hexagonal vanadium disilicide (#180), F interstitial defect (Fᵢ), most stable site, F next to 1 Si and 2 V by r2SCAN meta-GGA -> F Bader charge -0.97 e, V_Bader(F) 7.9 Å³
bare Ge(100) p(2×2) surface with tilted dimers, F atom (in F4W; bonded to W; F-W 1.93 Å; one of 2 alike) of the adsorbed product of the step WF5* → WF4* + F* (earlier: WF6 dissociates at its bond to F), coverage 0.78 per nm² by r²SCAN on r²SCAN+rVV10 geometries (remark: the product may have lower forms; less sure, as electrons probably drifted into a level that the hole pulls down) -> q_Bader(F) with the core hole (hole charge included) -0.02 e, adsorbate's uptake of Bader electrons in response to core ionisation (overstates the charge transfer) 0.47
α-cristobalite-type SiO₂(101) with a surface fluorine concentration of 4.9 × 10¹⁸ atoms m⁻², surface F atom (bonded to Si, and to Hf of the adsorbate; level with the adsorbate-free surface's top heavy atom) beside intact adsorbed Hf(NEtMe)4, coverage 0.61 per nm² by r²SCAN on r²SCAN+rVV10 geometries -> ground-state Bader charge of F -0.84 e, q_Bader(F) with the core hole (hole charge included) -0.07 e
bare Al(111), F atom (bonded to 2 Al of the surface; one of 2 alike) of reacted ClF3 (split into Cl (on Al) and 3 × F (on Al)), coverage 0.91 per nm² by r²SCAN on r²SCAN+rVV10 geometries (remark: other products may be lower) -> ground-state Bader charge of F -0.96 e, q_Bader(F) with the core hole (hole charge included) -0.17 e, adsorbate's uptake of Bader electrons in response to core ionisation (overstates the charge transfer) 0.24, spread of initial-state F 1s binding-energy shifts over like sites (maximum minus minimum) 0.34 eV
bare (001) surface of C54-TiSi₂, F atom (bonded to Si, and to Ti of the surface) of intact adsorbed SiF2, coverage 0.64 per nm² by r²SCAN on r²SCAN+rVV10 geometries (remark: the thin slab distorts; the surface is metastable, as it has a lower form; a bond of the surface opens) -> ground-state Bader charge of F -0.86 e, q_Bader(F) with the core hole (hole charge included) -0.11 e, adsorbate's uptake of Bader electrons in response to core ionisation (overstates the charge transfer) 0.85
zinc-blende cadmium(II) telluride (#216), F–vacancy complex (FTe–VCd), charge +1, atom: F with 2 Cd at 2.20 Å, part of the defect by r2SCAN meta-GGA -> ground-state Bader charge of F -0.78 e
bare AlN(101̄0) surface, F atom (bonded to C; F-C 1.33 Å) of intact adsorbed octafluorocyclobutane, coverage 1.08 per nm² by r²SCAN on r²SCAN+rVV10 geometries -> ground-state Bader charge of F -0.66 e
cubic cobalt disilicide (#225), F interstitial defect (Fᵢ), another low site, F next to 2 Si, host Co displaced off the lattice sites, 1.07 Å from the nearest ideal Co site by r2SCAN meta-GGA -> F Bader charge -0.98 e, V_Bader(F) 10.3 Å³
an extra F atom in amorphous Hf41Si11N48, in one cell, at the highest saddle of the easiest endless path, with nearby atoms Si 1.79, Hf 2.09, N 2.66 Å away by r2SCAN meta-GGA (remark: a learned potential made the glass) -> q_Bader(F) -0.91 e, est. partial vol. of F 10.4 Å³, greatest distance moved by a host atom (one of the nitrogen atoms) 0.47 angstrom
hexagonal cobalt metal (#194), F interstitial migration, ferromagnetic, at the highest saddle for diffusion in three dimensions, F next to 7 Co by RPBE -> F Bader charge -0.74 e, V_Bader(F) 7.8 Å³, F magnetic moment 0.12 μ_B, total magnetic moment change ΔM with respect to the pristine host 0.6 μ_B
ZrSiO4 (I41/amd), F on O's site next to Y on Zr's site, charge 0, atom: F with 1 Si at 1.66 Å, 1 Y at 2.33 Å and 1 Zr at 2.49 Å, part of the defect by r2SCAN meta-GGA -> ground-state Bader charge of F -0.87 e
clean (001) face of HfO₂ in the monoclinic phase, F atom (in F4Mo; bonded to Mo, and to 2 Hf of the surface) of reacted MoF6 (split into F4Mo (on Hf and O) and 2 × F (on Hf)), coverage 0.95 per nm² by r²SCAN on r²SCAN+rVV10 geometries (remark: the surface is metastable, as it has a lower form; other products may be lower) -> ground-state Bader charge of F -0.77 e, q_Bader(F) with the core hole (hole charge included) -0.04 e, adsorbate's uptake of Bader electrons in response to core ionisation (overstates the charge transfer) 0.20